DFT results

We ran DFT (r2SCAN) on K2PdO2 (space group Immm) and found that its formation energy is -1.2 eV atom⁻¹. We ran DFT (r2SCAN) on MgCuSn (space group F-43m, no. 216) and found that its formation energy is -0.2 eV atom⁻¹. When CrVW2O8 (space group Cmmm) is calculated with r2SCAN+U, the formation energy is -2.3 eV atom⁻¹. When Pb2CoTeO6 (space group R-3, no. 148) is calculated with r2SCAN+U, the formation energy is -1.3 eV atom⁻¹. We ran DFT (r2SCAN) on MgRuO4 (space group Pnc2) and found that its formation energy is -1.6 eV atom⁻¹. When Nb4B3C2 (space group Cmcm, no. 63) is calculated with DFT (r2SCAN), the formation energy is -0.8 eV atom⁻¹. When Sr3CrTi2O9 (space group C2/m, no. 12) is calculated with r2SCAN+U, the formation energy is -3.2 eV atom⁻¹. When Mg3Ti9O20 (space group P1, no. 1) is calculated with r2SCAN+U, the formation energy is -3.3 eV atom⁻¹. When Sr2Hf7O16 (space group R-3, no. 148) is calculated with DFT (r2SCAN), the formation energy is -3.7 eV atom⁻¹. In experiments on Ca3Al2Si3O12 (Ia-3d), the formation enthalpy is -6624.9 kJ/mol, or -3.4331 eV/atom (grossularite, 298.15 K). When grossular (Ca3Al2Si3O12) is calculated with DFT (r2SCAN), the formation energy is -3.3 eV atom⁻¹. When SrCd2As2 (space group P-3m1, no. 164) is calculated with r2SCAN+rVV10, the formation energy is -0.8 eV atom⁻¹. In experiments on NiTe2 (P-3m1), the formation enthalpy is -21 kcal/mol (298 K). We ran r2SCAN+rVV10 on 1T-nickel ditelluride and found that its formation energy is -0.2 eV atom⁻¹. We ran DFT (r2SCAN) on FeNiAs (space group Pm) and found that its formation energy is -0.1 eV atom⁻¹. We ran DFT (r2SCAN) on pyrochlore bismuth zirconate and found that its formation energy is -2.5 eV atom⁻¹. As measured, Mg2V2O7 (phase not stated) has a formation enthalpy of -2836 kJ/mol (298 K). We ran DFT (r2SCAN) on Mg2V2O7 (space group C2/m) and found that its formation energy is -2.8 eV atom⁻¹. We ran DFT (r2SCAN) on Ba2CaWO6 (space group I4/m) and found that its formation energy is -3.1 eV atom⁻¹.